Calculated properties

Formula  Symmetry  System  Functional  Best-axis electron mobility from a full-matrix-element calculation [cm2/V·s]  Electron mobility perpendicular to the c axis in a tetragonal, trigonal or hexagonal crystal [cm2/V·s]  μe along c [cm2/V·s]  n-type weighted mobility μn(md*/m0)^(3/2) [cm2/V·s]  Electron transport relaxation time τe [fs]  Absolute value of the Seebeck coefficient S at n = 10¹⁸ cm⁻³ (n-type, same model) [μV K⁻¹]
RbTlS₂  I4/mcm, tetragonal  carriers: electrons  PBEsol, with HSE06's band energies  150  82  150  22  21  330